Computed values

compound	symmetry	functional	result	experimental value
HfS3	P21/m	r²SCAN+rVV10	electron effective mass along b 0.28 m₀; electron effective mass at 2° from the a axis 1.1 m₀; me* (2° from c*) 14 m₀	-
wurtzite CdTe	P63mc	r²SCAN+rVV10	me* in the ab plane 0.11 m₀; conduction-band effective mass along c 0.094 m₀	CdTe (zincblende, F-43m): electron mass 0.11 m_e (300 K), electron mass 0.1 m_e (300 K)
Cs3BaMg2Br9	#164	r²SCAN+rVV10	me* in the ab plane 0.34 m₀; conduction-band effective mass along c 0.41 m₀	-
CdSb2O6	P-31m	r²SCAN	me* in the ab plane 0.26 m₀; conduction-band effective mass along c 0.31 m₀	-